compound  case  method  remark  result
a-InGaZnO4 (low density, 5.24 g/cc)  Ga atom (bonded to 4 O; 3.26 Å from the defect) at an O vacancy holding one H (charge +1; as H on metal; the missing O was bonded to 2 In and 1 Ga; nearest metals Ga at 1.8 Å, In at 2.3 Å, In at 2.4 Å, Ga at 3.3 Å and In at 3.4 Å)  LAK on r2SCAN geometries  such values missed their lab check; a learned potential made the glass  nuclear quadrupole coupling constant C_Q of ⁷¹Ga -20.4 MHz
a-InGaZnO (In:Ga:Zn = 1:1:2)  Ga atom (bonded to 4 O; 2.91 Å from the defect) at interstitial H (charge +1; as a hydroxyl; nearest metals In at 2.5 Å, Zn at 2.5 Å, Zn at 2.5 Å, Ga at 2.9 Å and In at 3.2 Å)  r²SCAN  such values missed their lab check; a learned potential made the glass  nuclear quadrupole coupling constant C_Q of ⁷¹Ga -13.0 MHz; electric field gradient asymmetry parameter 0.04
a-InGaZnO (In:Ga:Zn = 1:3:2)  Ga atom (bonded to 4 O at 1.81 to 1.88 Å), pristine structure from quench run 5  r²SCAN  such values missed their lab check; a learned potential made the glass  nuclear quadrupole coupling constant C_Q of ⁷¹Ga -18.4 MHz; electric field gradient asymmetry parameter 0.48
amorphous Ga-Zn oxide (Ga:Zn = 5:1)  Ga atom (bonded to 5 O at 1.87 to 2.00 Å), defect-free, quenched sample 1  r2SCAN with semicore states  such values missed their lab check; a learned potential made the glass  nuclear quadrupole coupling constant C_Q of ⁷¹Ga 11.8 MHz
Ga2O3 in the amorphous phase  Ga atom (bonded to 5 O at 1.85 to 2.15 Å) (the lower in coupling of 2 such), pristine structure from quench run 2  r²SCAN  such values missed their lab check; a learned potential made the glass  nuclear quadrupole coupling constant C_Q of ⁷¹Ga -21.2 MHz; electric field gradient asymmetry parameter 0.79
a-InGaZnO (In:Ga:Zn = 2:1:3)  Ga atom (bonded to 4 O at 1.84 to 1.89 Å) (the lower in coupling of 2 such), pristine structure from quench run 2  LAK on r2SCAN geometries  such values missed their lab check; a learned potential made the glass  nuclear quadrupole coupling constant C_Q of ⁷¹Ga -10.5 MHz
amorphous In-Ga-O with In:Ga = 1:5  Ga atom (bonded to 5 O; 2.50 Å from the defect) at interstitial H (charge -1; as a hydroxyl; nearest metals Ga at 2.5 Å, Ga at 2.5 Å, Ga at 2.7 Å, Ga at 3.0 Å and Ga at 3.1 Å)  LAK on r2SCAN geometries  such values missed their lab check; a learned potential made the glass; metals trap two of the electrons, and in HSE06 such forms are almost never as stable as charge +1; includes a lasting rearrangement of the glass  nuclear quadrupole coupling constant C_Q of ⁷¹Ga 19.2 MHz
amorphous In-Ga-Zn oxide (In:Ga:Zn = 2:1:1)  Ga atom (bonded to 4 O; 3.26 Å from the defect) at an O vacancy holding two H (charge +2; as one H on metal and a hydroxyl; the missing O was bonded to 1 In, 1 Ga and 2 Zn; nearest metals In at 1.8 Å, Zn at 2.0 Å, Zn at 2.2 Å, Ga at 2.4 Å and Zn at 3.6 Å)  r²SCAN  such values missed their lab check; a learned potential made the glass; the sign means little, as η is near 1  nuclear quadrupole coupling constant C_Q of ⁷¹Ga -16.8 MHz; electric field gradient asymmetry parameter 0.98